Within RPBE, monoclinic Sr₂ZrRuO₆ (C2/m) is found to have a density of states within about 0.2 eV of the Fermi level of 0.280 states/eV per atom, a spin polarisation near the Fermi level of -99.56 % and a largest spin moment on one atom of 1.413 μB.
Within LAK, tetragonal BiO₂ (P4₂/mnm) (4 GPa) is found to have a density of states within about 0.2 eV of the Fermi level of 0.350 states/eV per atom.